First-principles data

Calculations on a neutral Mg-on-Al antisite (Mg_Al) (4-fold site) in MgAl2O4 [Imma, No. 74] (28-atom cell, from the pure elements) with GGA-PBEsol yield a formation enthalpy of 3.61 eV. With r²SCAN+D3(BJ), we obtain for a neutral Al vacancy defect (v_Al) (site 1 of 3) in ordered In0.25Al0.75N [P3m1, No. 156] (32-atom cell, from the pure elements) (remark: doubtful: it includes the strain energy of another functional's geometry) a formation enthalpy of 8.79 eV. With PET-OMat-S (machine-learned potential), we obtain for a neutral Ta vacancy defect (v_Ta) (next to 6 P) in Ta2Nb2AsP3 [Cm, No. 8] (24-atom cell, from the pure elements) a formation enthalpy of 3.45 eV. Calculations on a neutral N vacancy defect (v_N) (next to 3 Ge) in ordered Ge1.5Si1.5N4 [R3, No. 146] (28-atom cell, from the pure elements) with PET-OMat-S (machine-learned potential) yield a formation enthalpy of 2.05 eV. With GGA-PBE, we obtain for a neutral W interstitial in NbWS3Se [P3m1] (24-atom cell, from the pure elements) (remark: doubtful: it includes the strain energy of another functional's geometry) a formation enthalpy of 0.84 eV. With MACE-MPA-0 (machine-learned potential), we obtain for a neutral Al vacancy defect (v_Al) (site 2 of 2) in defect chalcopyrite CdAl2S4 [I-4, No. 82] (35-atom cell, from the pure elements) a formation enthalpy of 6.21 eV. Calculations on a neutral S vacancy in lautite (CuAsS) [Pnma] (24-atom cell, from the pure elements) with GGA-PBEsol yield a formation enthalpy of 2.04 eV. Calculations on a neutral Al vacancy (site 1 of 2) in Al3BN4 [P-42m] (under +2.4% of biaxial strain in the (001) plane, 32-atom cell, from the pure elements) with PW91 (remark: doubtful: it includes the strain energy of another functional's geometry) yield a formation enthalpy of 7.72 eV. With PET-MAD-S 1.6+D3(BJ) (machine-learned potential), we obtain for a neutral Se vacancy defect (v_Se) (site 2 of 3) in ordered WS0.5Se1.5 [Pmn21, No. 31] (24-atom cell, from the pure elements) a formation enthalpy of 3.33 eV. With DFT-LDA, we obtain for a neutral K-on-Sb antisite in K2SbNbO6 [Pmm2] (40-atom cell, from the pure elements) (remark: doubtful: it includes the strain energy of another functional's geometry) a formation enthalpy of 6.50 eV. Calculations on a neutral Pb interstitial in rock-salt PbTe [Fm-3m] (32-atom cell, Te-rich) with MACE-MPA-0 (machine-learned potential) yield a formation enthalpy of 2.44 eV. Calculations on a neutral Ge vacancy defect (v_Ge) (site 2 of 5) in ordered Ge0.875Si0.125 [Amm2, No. 38] (32-atom cell, Ge-rich) with SevenNet-l3i5 (machine-learned potential) yield a formation enthalpy of 1.82 eV. With r²SCAN+D3(BJ), we obtain for a neutral Zr self-interstitial (Zr_i) in ZrTe5 [Cmcm, No. 63] (36-atom cell, Te-rich) a formation enthalpy of 3.15 eV. With LAK, we obtain for a neutral Nb vacancy defect (Va_Nb) in Nb2VCN2 [I4/mmm, No. 139] (30-atom cell, from the pure elements) (remark: doubtful: it includes the strain energy of another functional's geometry) a formation enthalpy of 0.65 eV. Calculations on a neutral In-on-Sb antisite (In_Sb) in In2SbBi [P4mm, No. 99] (32-atom cell, from the pure elements) with vdW-DF-C09 (remark: doubtful: it includes the strain energy of another functional's geometry) yield a formation enthalpy of 0.36 eV. With LAK, we obtain for a neutral Hf vacancy defect (v_Hf) in Hf2ZrTiO8 [I-42m, No. 121] (24-atom cell, from the pure elements) (remark: doubtful: it includes the strain energy of another functional's geometry) a formation enthalpy of 16.61 eV. With PET-MAD-S 1.6 (machine-learned potential), we obtain for a neutral Te-on-Se antisite (Te_Se) (site 1 of 4) in TaW3Se4Te4 [P3m1, No. 156] (36-atom cell, from the pure elements) (remark: doubtful: it includes the strain energy of another functional's geometry) a formation enthalpy of 0.71 eV. With GGA-PBEsol, we obtain for a neutral Al-on-In antisite (Al_In) (site 1 of 2) in In2GaAl2N5 [R3m, No. 160] (30-atom cell, from the pure elements) a formation enthalpy of -3.32 eV. With MACE-MPA-0 (machine-learned potential), we obtain for a neutral N self-interstitial (N_i) in YScInN3 [P3m1, No. 156] (24-atom cell, from the pure elements) a formation enthalpy of 2.56 eV. Calculations on a neutral Li-on-Bi antisite in LiBiSe2 [R-3m] (28-atom cell, from the pure elements) with LAK (remark: doubtful: it includes the strain energy of another functional's geometry) yield a formation enthalpy of 0.02 eV. With GGA-PBEsol, we obtain for a neutral C vacancy defect (v_C) in calcite-type CdCO3 (30-atom cell, from the pure elements) a formation enthalpy of 6.47 eV. With GGA-PBE, we obtain for a neutral Pb-on-Pd antisite (Pb_Pd) in Pb2Pd3As [R-3m, No. 166] (24-atom cell, from the pure elements) a formation enthalpy of 1.37 eV. With SevenNet-0+D3(BJ) (machine-learned potential), we obtain for a neutral Sb vacancy defect (v_Sb) in zincblende GaSb (32-atom cell, Ga-rich) a formation enthalpy of 1.69 eV. Calculations on a neutral Te vacancy in Hg2SeTe [R3m] (28-atom cell, from the pure elements) with rSCAN (remark: doubtful: it includes the strain energy of another functional's geometry) yield a formation enthalpy of 1.15 eV. Calculations on a neutral N vacancy (next to 4 Ti and 2 Zr) in ZrTiN2 [P4/mmm] (32-atom cell, from the pure elements) with r²SCAN (remark: doubtful: it includes the strain energy of another functional's geometry) yield a formation enthalpy of 3.12 eV. With GGA-PBEsol, we obtain for a neutral interstitial Li atom (Li_i) in ordered Hf0.25Zr0.75O2 [Pmm2, No. 25] (24-atom cell, from the pure elements) a formation enthalpy of 1.70 eV. With GGA-PBE, we obtain for a neutral As-on-In antisite (As_In) (next to 2 P and 2 Sb) in In4P2AsSb [Amm2, No. 38] (32-atom cell, from the pure elements) a formation enthalpy of 1.25 eV. With GGA-PBEsol, we obtain for a neutral Se vacancy defect (v_Se) in CdIn2Se4 [P-42m, No. 111] (28-atom cell, from the pure elements) a formation enthalpy of 2.02 eV. With MACE-MPA-0+D3(BJ) (machine-learned potential), we obtain for a neutral Cu vacancy in Cu2InAlO4 [P-3m1] (32-atom cell, from the pure elements) a formation enthalpy of 0.99 eV. Calculations on a neutral Ti vacancy defect (v_Ti) (next to 6 Al, 4 Ga and 2 Ti) in TiGaAl [I41md, No. 109] (24-atom cell, from the pure elements) with GGA-PBEsol yield a formation enthalpy of 1.97 eV. With PET-MAD-S 1.6 (machine-learned potential), we obtain for a neutral Cd-on-Zn antisite (Cd_Zn) (site 1 of 2) in Mg2CdZn2O5 [Cm, No. 8] (30-atom cell, from the pure elements) a formation enthalpy of 1.06 eV. Calculations on a neutral Ge-on-Si antisite (next to 1 Ge and 3 Si) in Si7Ge [P-43m] (32-atom cell, Ge-rich) with rSCAN (remark: doubtful: it includes the strain energy of another functional's geometry) yield a formation enthalpy of 0.02 eV.